Q: What does PBEsol give for randomly located carbon interstitial defects (C_i) in NiSi (nickel monosilicide) [Pnma] (defect-to-lattice-site ratio 12.0:100, initialized at the site selected by a machine-learned force field) (remark: the interstitials may not be on their most stable site; the lattice partly rebuilt itself on relaxing; a cell changed shape, which a film might not allow)?
A: The typical spacing from one carbon atom to the closest other carbon atom is 2.98 Å, the typical nearest-neighbor distance from C to Ni is 1.96 Å, the typical nearest-neighbor distance from C to Si is 1.87 Å, the typical spacing from one nickel atom to the closest other nickel atom is 2.51 Å, the typical nearest-neighbor distance from Ni to Si is 2.25 Å and the typical spacing from one silicon atom to the closest other silicon atom is 2.65 Å.

Q: What does PBEsol give for randomly located carbon interstitial defects (C_i) in Rh (rhodium) [Fm-3m] (5.8 defects per 100 lattice sites)?
A: The typical spacing from one carbon atom to the closest other carbon atom is 3.57 Å, the typical nearest-neighbor distance from C to Rh is 1.97 Å and the typical spacing from one rhodium atom to the closest other rhodium atom is 2.63 Å.